| Crystal | Space group | System | Theory | Remark | Result |
|---|---|---|---|---|---|
| molybdenum(IV) bromide | C2/m, no. 12 | - | r2SCAN+SOC | - | largest spin moment on one atom 0.899 μB; largest orbital moment on one atom, in size 0.006 μB |
| (110)-oriented HfCrRuAl surface | F-43m, no. 216 | 6.6 Å film | HSE06 | - | largest spin moment on one atom 3.669 μB |
| (100)-oriented Cs$_{2}$NiBr$_{5}$ surface | I4mm, no. 107 | 7.5 Å film | r2SCAN+rVV10 | - | largest spin moment on one atom 0.897 μB |
| AgCo2NiF8 | - | (010) film, about 10 Å thick (on the ordered crystal's own axes) | HISS | not the ground state | largest spin moment on one atom 3.358 μB |